Simulation summary

DFT-r2SCAN gives trigonal Y2HfN3 (P-3m1, trigonal) a shear modulus of 151 GPa and a Young's modulus of 363 GPa.
r2SCAN+rVV10 gives cubic Y2GeSe4 (Fd-3m, cubic) a volume of 28.7 Å³/atom.
r2SCAN+rVV10 predicts that the (021) surface of YScAl (Cmcm) has a surface energy of 1.52 J/m2.
an optimally tuned hybrid with spin-orbit coupling gives orthorhombic LaCd3As3 (Cmcm, orthorhombic) a theoretical band gap of 1.01 eV.
DFT-r2SCAN predicts that the (001) facet of tetragonal Y3PtAg2 (P4/mmm, tetragonal) has a surface energy of 1.15 J/m2.
DFT-r2SCAN predicts that the (101) facet of orthorhombic PtSi has a work function of 5.06 eV. When PtSi (Pnma) is measured, the work function is 5.4 eV (300 K).
RPBE gives the (102) facet of tetragonal ordered Mg0.25Zn0.75Te (I-42m, tetragonal) an adsorption energy of H by RPBE of 1.54 eV.
DFT-r2SCAN predicts that the (1-10) facet of triclinic Sr8HfZr7O24 (P-1, triclinic) has a surface energy of 1.38 J/m2.
r2SCAN+rVV10 gives Cu2ZnSiSe2S2 (C2) a density of 4.79 g/cm³, an energy above competing phases of 10 meV/atom and a cohesive energy of 3.86 eV/atom.
DFT-r2SCAN predicts that tetragonal Sm8Pd7TlSb16 (I-4m2, tetragonal) has a density of 8.69 g/cm³, an energy above competing phases of 69 meV/atom and a states at Fermi level of 0.51 per eV per atom.
DFT-PBEsol gives monoclinic Sc4V23FeGe24 (C2, monoclinic) a volume of 14.6 Å³/atom.
DFT-r2SCAN gives the (001) facet of orthorhombic ordered Hf1.5Ti0.5N (Amm2, orthorhombic) a surface energy of 2.27 J/m2.
r2SCAN+rVV10 gives the (021) facet of monoclinic BeGeAsP (Cc, monoclinic) (remark: may be polar) a surface energy of 1.28 J/m2.
DFT-r2SCAN gives the (10-11) surface of 6H-BaTcO3 (P63/mmc) (remark: on (10−11), nearest to Tc) a barrier to splitting gaseous H2 in r2SCAN of 0.163 eV.
the study of a defect (r2SCAN+rVV10, against HSE06's band edges) gives titanium-site aluminum (Al_Ti) in monoclinic Pb2Ti3O8 (C2/m, monoclinic) a dopant's formation energy in mid-gap of -0.14 eV.
DFT-PBEsol gives cubic LuRh3B (Pm-3m, cubic) a magnetic moment of 0.00 μB/atom.